Nb3BP in Cmcm / r2SCAN / Vzz at the B nucleus -0.32 ×10²¹ V/m² / EFG asymmetry (B) 0.39 / abs(CQ) for B 0.315 MHz / highest nuclear quadrupole resonance frequency of boron 0.162 MHz / Vzz at the P nucleus -2.37 ×10²¹ V/m² / EFG asymmetry (P) 0.77